Calculated properties

We ran PBE0-D3(BJ)/SMD//B3LYP-D4 on the aqueous oxidation of the Si-Si bond of Si(OSiH3)3-SiH3 (a cluster model of silicon under its native oxide) by HO2⁻ (1 M etchant, +3 explicit H2O, multi-step oxidation) (remark: this method missed its lab check; rough, as its top isn't a saddle) and found that its largest free energy barrier at 25 °C measured from the reactants or any preceding minimum is 40.1 kJ/mol and its log10 of the Eyring rate constant per bond (s⁻¹) at 25 °C and 1 M etchant is 5.8.
We ran ωB97M-V/SMD//B3LYP-D4 on the rupture of the Ge–H bond in GeH(GeH3)2-H (a cluster representing germanium) on reaction with OH⁻ in aqueous medium (4 additional explicit water molecules, 1 M etchant, direct pathway without adduct formation) (remark: this method missed its lab check; ωB97M-V's barriers for Ge and SiGe are far above those from measured etch rates) and found that its largest free energy barrier at 25 °C measured from the reactants or any preceding minimum is 119.5 kJ/mol, its log10 of the Eyring rate constant per bond (s⁻¹) at 25 °C and 1 M etchant is -8.1 and its dilute-limit log k at 25 °C (k = second-order Eyring rate constant per bond in M⁻¹ s⁻¹) is -8.1.
We ran ωB97M-V/SMD//B3LYP-D4 on Si–O bond cleavage in Si(OSiH3)3-OSiH3 (a cluster model of SiO2) by OH⁻ in aqueous solution (explicit solvation by 3 further H2O, 1 mol dm⁻³ etchant, by an associative mechanism) (remark: this method missed its lab check) and found that its largest free energy barrier at 25 °C measured from the reactants or any preceding minimum is 54.2 kJ/mol, its log10 of the Eyring rate constant per bond (s⁻¹) at 25 °C and 1 M etchant is 3.3 and its dilute-limit log k at 25 °C (k = second-order Eyring rate constant per bond in M⁻¹ s⁻¹) is 3.3.
When the aqueous cleavage of the Si-Si bond of SiH(OH)-SiH2 in the ring SiH(OH)(SiH2)3 (a cluster model of amorphous silicon) by OH⁻ (explicit solvation by 3 further H2O, 1 mol dm⁻³ etchant, by an associative mechanism) is calculated with r2SCAN-D4/SMD//B3LYP-D4 (remark: this method missed its lab check), the largest free energy barrier at 25 °C measured from the reactants or any preceding minimum is 52.6 kJ/mol and the log10 of the Eyring rate constant per bond (s⁻¹) at 25 °C and 1 M etchant is 3.6.
We ran ωB97M-V/SMD//B3LYP-D4 on H2SO4-mediated Si–O bond hydrolysis in Si(OH)2F–OSi(OH)3 (SiO2 cluster model) in water (with 3 extra water molecules treated explicitly, 1 mol L⁻¹ preassembled etchant, via an associative pathway) (remark: this method missed its lab check) and found that its largest free energy barrier at 25 °C measured from the reactants or any preceding minimum is 63.2 kJ/mol and its log10 of the Eyring rate constant per bond (s⁻¹) at 25 °C and 1 M preassociated etchant is 1.7.
We ran ωB97M-V/C-PCM//B3LYP-D4 on Si–O bond cleavage by HF in the low-k organosilicate cluster model Si(CH3)2(OH)-OH in aqueous solution (explicit solvation by 3 further H2O, 1 mol dm⁻³ etchant, by an associative mechanism) (remark: this method missed its lab check) and found that its largest free energy barrier at 25 °C measured from the reactants or any preceding minimum is 96.5 kJ/mol and its log10 of the Eyring rate constant per bond (s⁻¹) at 25 °C and 1 M etchant is -4.1.
We ran ωB97M-V/SMD//B3LYP-D4 on the wet-etch step in which aqueous HF and H3O⁺ together break the Si-N bond of SiH3-NHSiH3 (a cluster representing high-hydrogen-content nitride or polysilazane) (associative alternative to the most favorable pathway found, 1 M etchant as a preformed complex, 3 added explicit waters) (remark: this method missed its lab check; rough, as a constrained structure stands in for a saddle; ωB97M-V's Si-N barriers are far below those from measured etch rates) and found that its largest free energy barrier at 25 °C measured from the reactants or any preceding minimum is 26.8 kJ/mol.
We ran LC-ωPBE-D3(BJ)/SMD//B3LYP-D4 on the aqueous-phase scission of the Si-O linkage by OH⁻ in the Si(CH3)(OH)2-OSi(OH)3 cluster representing an organosilicate low-κ dielectric (explicit solvation by 3 further H2O, 1 mol dm⁻³ etchant, by an associative mechanism) (remark: this method missed its lab check) and found that its largest free energy barrier at 25 °C measured from the reactants or any preceding minimum is 58.3 kJ/mol and its log10 of the Eyring rate constant per bond (s⁻¹) at 25 °C and 1 M etchant is 2.6.
We ran ωB97M-V/SMD//B3LYP-D4 on the cleavage of the SiH2-Si backbond by HF2⁻ in water on an edge of the H-capped Si10 cage model of Si(100) (explicit solvation by 3 further H2O, 1 mol dm⁻³ etchant, by an associative mechanism) (remark: this method missed its lab check; rough, as its top isn't a saddle; B3LYP-D4 and ωB97M-V disagree, so the saddle may be misplaced) and found that its largest free energy barrier at 25 °C measured from the reactants or any preceding minimum is 92.2 kJ/mol, its log10 of the Eyring rate constant per bond (s⁻¹) at 25 °C and 1 M etchant is -3.4 and its dilute-limit log k at 25 °C (k = second-order Eyring rate constant per bond in M⁻¹ s⁻¹) is -3.4.
We ran ωB97M-V/SMD//B3LYP-D4 on hydrolysis of the Ge–Ge bond in the SiGe cluster model Ge(GeH3)(SiH3)(OH)-GeH3 in aqueous solution (neat H₂O, 3 added explicit H₂O, direct route other than the lowest-lying one located, no intermediate adduct) (remark: this method missed its lab check; rough, as a constrained structure stands in for a saddle; ωB97M-V's barriers for Ge and SiGe are far above those from measured etch rates) and found that its largest free energy barrier at 25 °C measured from the reactants or any preceding minimum is 145.7 kJ/mol.
We ran PBE0-D3(BJ)/SMD//B3LYP-D4 on H3PO4-mediated Si–O bond hydrolysis in SiF3–OSi(OH)2F (SiO2 cluster model) in water (explicit solvation by 3 further H2O, 1 mol dm⁻³ etchant, by an associative mechanism) (remark: this method missed its lab check; rough, as its top isn't a saddle) and found that its largest free energy barrier at 25 °C measured from the reactants or any preceding minimum is 37.2 kJ/mol and its log10 of the Eyring rate constant per bond (s⁻¹) at 25 °C and 1 M etchant is 6.3.
We ran r2SCAN-D4/SMD//B3LYP-D4 on the aqueous cleavage of the Si-C bond of SiF-CH2 at a corner of the cage Si4(CH2)6, whose other corners bear H (a cluster model of SiC) by water (+3 explicit H2O, pure H2O, associative) (remark: this method missed its lab check) and found that its largest free energy barrier at 25 °C measured from the reactants or any preceding minimum is 177.6 kJ/mol and its common logarithm of the transition-state theory (TST) rate per bond per second in pure water at 25 °C is -18.3.